Calculated properties

Q: What does ωB97X-D3(BJ) give for the product complex (PC) for ZrF4 + HCl → ZrClF3 + HF (protolysis, gas phase) (in the singlet electronic state)?
A: The S − S(separated reactants) at 298 K and 1 bar is -111.1 J/(mol K) and the total Hirshfeld charge of the reactant 1 fragment is -0.01 e.

Q: What does transition-state theory on r2SCAN+rVV10 give for the reaction Hf(NMe2)4 → Hf(NMe2)3* + NMe2* (Hf(NMe2)4 = tetrakis(dimethylamido)hafnium) at a full inhibitor layer of methanesulfonic acid (bound by MeSO3H → CH3SO3* + ½ H2; 5.7 per nm²), less one molecule per cell, on clean (0001) facet of Ru (at a gas pressure of 10 Pa, in a 1.57 nm² simulation cell) (remark: not checked against measurements; from a constrained structure, not a true saddle; the final products' energy is unknown; with estimated vibrations)?
A: The base-10 logarithm of the per-site net rate in s⁻¹ at 150 °C, assuming no competing reactions is -47.3, the base-10 logarithm of the per-site net rate in s⁻¹ at 250 °C, assuming no competing reactions is -39.6 and the base-10 logarithm of the per-site net rate in s⁻¹ at 350 °C, assuming no competing reactions is -34.3.

Task: estimate the r2SCAN ΔSCF on r2SCAN+rVV10 geometries result for a Cl atom (in ClMoO2; bonded to Mo) of the adsorbed product of the step MoO2Cl2 → MoO2Cl* + Cl* on clean monoclinic HfO2(-111) surface (adsorbed at an areal density of 0.76/nm²) (remark: not checked against measurements; the product may have lower forms).
Answer: Cl 2p3/2 binding energy shift relative to Cl bonded to Mo in gas-phase MoO2Cl2 -1.62 eV, Cl 2p3/2 CLS in the initial-state approximation, relative to Cl bonded to Mo in isolated MoO2Cl2 molecules -0.26 eV and core-hole screening part of the Cl 2p3/2 CLS relative to Cl bonded to Mo in an isolated MoO2Cl2 molecule -1.36 eV

Task: estimate the DD-r2SCAN result for As(C)-Mg(C) in cubic diamond (carbon) (ground-state configuration in each charge state).
Answer: minimum principal component of the elastic dipole tensor for q = 0 (positive = expansive) 24.8 eV, intermediate eigenvalue of the elastic dipole tensor in charge state 0 (positive for lattice expansion) 69.2 eV and P1 in the 0 charge state (elastic dipole principal values ordered P1 ≥ P2 ≥ P3, positive for dilatation of the crystal) 69.2 eV

Task: estimate the HSE06 on r2SCAN geometries result for an O atom (bonded to 2 Ga and 1 Zn; 2.72 Å from the defect) at an O vacancy (charge 0; the missing O was bonded to 1 In, 2 Ga and 1 Zn; nearest metals Ga at 1.7 Å, Zn at 1.8 Å, In at 2.4 Å, Ga at 2.5 Å and Ga at 3.4 Å) in amorphous InGaZnO4 of low density (5.53 g/cm³) (remark: such values missed their lab check; a learned potential made the glass).
Answer: nuclear quadrupole coupling constant C_Q of ¹⁷O 6.02 MHz

Task: estimate the a collision-limit estimate on PBE0-D3(BJ) result for the gas-phase reaction GaCl2(dmae) → GaCl2 + dmae (dmae: 2-dimethylaminoethoxo) (remark: not checked against measurements).
Answer: log10 of an upper bound on the high-pressure rate constant in s⁻¹ at 200 °C -27.3, log10 of an upper bound on the high-pressure rate constant in s⁻¹ at 300 °C -18.9 and log10 of an upper bound on the high-pressure rate constant in s⁻¹ at 400 °C -13.0

Task: estimate the ωB97M-V/SMD//B3LYP-D4 result for the first transition state in the aqueous cleavage of the Si-N bond of Si(NH2)2F-NH2 (a cluster model of silicon nitride) by acid hydrolysis with H3O⁺ (3 further explicit waters, etchant at 1 mol/L, associative path; at this point: Si-O forms).
Answer: Wiberg bond index of the Si–N bond to the leaving group 0.83, IAO charge on the central Si atom 1.90 e, intrinsic atomic orbital (IAO) charge of the departing nitrogen -1.02 e and Wiberg index for the partially formed Si-O bond 0.05

Task: estimate the detailed balance with unit sticking on rev-vdW-DF2 result for SiCl2 adsorbed on Mo(111) (remark: this method missed its lab check on binding energies; some starts fell apart, so it may be short-lived).
Answer: lg(k_des/s⁻¹) at T = 200 °C -18.8, lg(k_des/s⁻¹) at T = 300 °C -12.6 and lg(k_des/s⁻¹) at T = 400 °C -8.3

Q: What does r2SCAN+rVV10 give for one HCl molecule in organosilicate glass (SiCOH) with one methyl group to three Si (modelled as Si30C10O55H30) (at one cell's bottleneck, centred 1.48 Å from the nearest atom of the undisturbed glass, closest contact H to H 1.78 Å, at the transition state) (remark: the glass is a bond-switching model; the top is approximate, as no saddle converged)?
A: The harmonic vibrational frequency of the guest's highest mode with the glass atoms frozen is 2820 cm⁻¹, the guest harm. vib. freq. (2nd highest, glass fixed) is 280 cm⁻¹, the 3rd highest harmonic eigenfrequency of the guest with the glass immobilised is 250 cm⁻¹, the 4th highest harmonic normal-mode frequency of the gas species with the glass network fixed is 130 cm⁻¹ and the 5th highest harmonic normal-mode frequency of the gas species with the glass network fixed is 40 cm⁻¹.

Q: What does hybrid DFT (HSE06) give for a Si dangling bond (backed by two Si and one O) near the interface of SiO2 on Si(001) (model 3) (0.8 Å into the Si from interface 2) (remark: one site in one model; one charge is only metastable; this method failed its lab check)?
A: The vertical trap level ET − EV(Si) for charge -1 → 0 is 0.90 eV, the reorganisation energy released in charge state 0 after vertical charge transition from -1 is 0.39 eV and the mass-weighted displacement ΔQ between charge states 0 and -1 is 6.1 amu^½ Å.

Q: What does RPBE//rev-vdW-DF2 give for the surface reaction Co(CH2CCH2)(CO)3_ads → Co(CH2CCH2)(CO)2_ads + CO_ads over Co(0001)?
A: The Ea from the adsorbed reactant is 0.03 eV.

Q: What does B2GP-PLYP-D3(BJ)//ωB97X-D3(BJ) give for the electron-induced ion-pair dissociation of gaseous FeCl(CO)4 into CO⁺ and FeCl(CO)3⁻ (remark: not checked against measurements; the double hybrid and the other functionals disagree; spin-contaminated)?
A: The thermodynamic threshold (T = 0 K) is 13.30 eV.